{"compound": "Sn2S3Se", "space_group": "Pmc2_1", "method": "r2SCAN+rVV10", "remark": "doubtful: it includes the strain energy of another functional's geometry", "ΔEf [eV/atom]": -0.55}
{"compound": "ZnHg2CdS4", "space_group": "Amm2", "method": "SevenNet-l3i5 (machine-learned potential)", "ΔEf [eV/atom]": -0.41}
{"compound": "Al3In5N4P4", "space_group": "Cm", "method": "r²SCAN", "remark": "doubtful: it includes the strain energy of another functional's geometry", "ΔEf [eV/atom]": -0.32}
{"compound": "W2SSe3", "space_group": "P2/m", "system": "ultrathin sheet, number of layers: 1", "method": "rev-vdW-DF2", "remark": "doubtful: it includes the strain energy of another functional's geometry", "ΔEf [eV/atom]": -0.57}
{"compound": "PdPtS4", "space_group": "P2/m", "method": "PET-MAD-S 1.6 (machine-learned potential)", "remark": "doubtful: it includes the strain energy of another functional's geometry", "ΔEf [eV/atom]": -0.35}
{"compound": "Bi2Ni", "space_group": "C2/m", "method": "SevenNet-0 (machine-learned potential)", "ΔEf [eV/atom]": -0.08}
{"compound": "Hf4CN3", "space_group": "R-3m", "method": "revPBE", "remark": "doubtful: it includes the strain energy of another functional's geometry", "ΔEf [eV/atom]": -1.57}
{"compound": "Sn2SSe", "space_group": "Amm2", "method": "r2SCAN+rVV10", "ΔEf [eV/atom]": -0.49}
{"compound": "CdNi2O4", "space_group": "I4_1/a", "method": "r²SCAN", "remark": "doubtful: it includes the strain energy of another functional's geometry", "ΔEf [eV/atom]": -1.13}
{"compound": "CaCdZnSb2", "space_group": "P3m1", "method": "PET-MAD-S 1.6 (machine-learned potential)", "ΔEf [eV/atom]": -0.56}
{"compound": "SnCuS2", "space_group": "P4mm", "system": "sheet, 1 layer", "method": "PET-MAD-S 1.6 (machine-learned potential)", "remark": "doubtful: it includes the strain energy of another functional's geometry", "ΔEf [eV/atom]": -0.14}
{"compound": "AlGa", "space_group": "R-3m", "method": "optB86b-vdW", "remark": "doubtful: it includes the strain energy of another functional's geometry", "ΔEf [eV/atom]": 0.03}